Computed values

compound  space group  case  theory  remark  result
Nb3V8Al  P3m1  neutral Al-on-Nb antisite (next to 1 Al, 3 Nb and 12 V), 36-atom cell, from the pure elements  PET-OMat-S (machine-learned potential)  -  ΔEf 0.37 eV
InGa4Al3N8  Cm  neutral Al-on-Ga antisite (site 4 of 4), 32-atom cell, from the pure elements  HSE  -  ΔEf -1.88 eV
Ba4PdP2  I-42d  -  r²SCAN  -  lattice parameter a 9.793 Å; c-axis lattice parameter 9.806 Å
MgCu3Zn2  P6_3/mmc  (10-10) facet, 3.6-Å-thick slab  HSE  doubtful: it includes the strain energy of another functional's geometry  surface formation energy 1.26 J m⁻²
Fe4Ir  I4/m  -  GGA-PBEsol  -  frequency of the lowest Γ-point optical mode (negative values denote imaginary frequencies) 166.8 cm-1
Nb6SnS8  P-3  Se substituting for S (4-fold site), 1 in 24  PET-OMat-S (machine-learned potential)  -  substitution energy 0.36 eV
PtTa2Se6  -  tin dopant on a tantalum site in a sheet, 1 out of 6  GGA-PBEsol  -  WF 5.27 eV
LiZrRhSn  F-43m  Ni substituting for Rh, 1 in 8  HSE  doubtful: it includes the strain energy of another functional's geometry  substitution energy 2.23 eV
Pb7F12Br2  P-6  Bi substituting for Pb (4-fold site), 1 in 14  r²SCAN  doubtful: the cell's symmetry or starting geometry may have kept it from a lower structure  substitution energy 2.28 eV
LiNbO2  R3m  (11-20) facet, 7.2-Å-thick slab  GGA-PBEsol  -  surface formation energy 2.47 J m⁻²
BaIrRhB2  I-4m2  neutral Ba interstitial, 25-atom cell  r²SCAN  -  maximum change in position of a host atom 0.599 Å
In6NPSb4  Pmm2  neutral vacancy on the indium sublattice (next to 1 N), vs. pure elements, 24 atoms/cell  r²SCAN  -  ΔEf 3.06 eV
TaIrNi4  F-43m  -  HSE  -  formation enthalpy -0.20 eV/atom
SbAsO3  P2_1/c  two-dimensional crystal, layer count 2  LDA  -  electron affinity (EA) 2.46 eV
Mg2Al2S2Se3  P-3m1  two-dimensional crystal, layer count 2  rVV10  -  cleavage energy 0.31 J m⁻²
V5Ru6Zn  Cmmm  (0 1 0) facet, 18.9-Å-thick slab  LDA  -  WF 4.80 eV
Sr4Zn  I4/mmm  neutral vacancy on the strontium sublattice (13-fold site), supercell of 25 atoms  HSE  -  near-Fermi-level density of states (DOS, window half-width ≈ 0.4 eV) 0.973 states/eV per atom
Mo3WAu8  Imm2  -  GGA-PBEsol  -  formation enthalpy 0.28 eV/atom
wolframite-type GaTaO4  -  (0 0 1) facet, 7.4-Å-thick slab  HSE  -  mean nearest-neighbor separation 1.891 Å; film thickness t from the outermost nuclear positions 6.597 Å; separation of the closest pair of atoms 1.820 Å
Ca4PtBiO  I4mm  sulfur dopant on an oxygen site, 1 out of 5  r²SCAN  -  lattice parameter a 4.723 Å; c-axis lattice parameter 16.01 Å; average nearest-neighbor distance at the 5-coordinate dopant site 2.635 Å; atomic volume change ΔΩ/Ω0 3.860 %
CaLaCuSe2Te  Cmcm  neutral antisite copper on the tellurium sublattice, supercell of 36 atoms  HSE  -  calculated width of the largest electronic gap close to EF 1.419 eV; calculated highest occupied to lowest unoccupied eigenvalue gap 0.000 eV
Ru3B  Cmcm  (1 1 0) facet, 8.0-Å-thick slab  r²SCAN  -  WF 4.38 eV
CdO  Pm-3n  -  GGA-PBEsol  -  median optical transition energy 2.244 eV
Pd  -  silver substitutional, 1 out of 27  r²SCAN  -  lattice parameter a 3.918 Å; average nearest-neighbor distance at the 12-coordinate dopant site 2.776 Å; atomic volume change ΔΩ/Ω0 0.501 %
MgCd5SeTe5  Pm  phosphorus dopant on a tellurium site (site 1 of 5), 1 out of 10  GGA-PBEsol  -  substitution energy 1.44 eV
La2Fe4AsPN2  Amm2  -  SCAN  -  net magnetic moment μ 1.24 μB/atom
BiInF6  R-3  -  r²SCAN  -  lattice parameter a 5.522 Å; c-axis lattice parameter 15.39 Å
Bi2Sb2STe5  P2/m  -  rVV10  -  cell volume per atom 33.6 A^3/atom
Y2Rh2Zn  Immm  (0 1 0) facet, 11.6-Å-thick slab  HSE03  doubtful: it includes the strain energy of another functional's geometry  surface formation energy 1.44 J m⁻²
Zr4AlC2Sb  P-6m2  -  GGA-PBEsol  -  formation enthalpy -0.80 eV/atom
Tl2RuCl2Br4  C2/m  (1 1 0) facet, 11.3-Å-thick slab  GGA-PBEsol  -  WF 5.84 eV
AgHg2AlTe4  I-42m  -  LDA  -  cell volume per atom 30.9 A^3/atom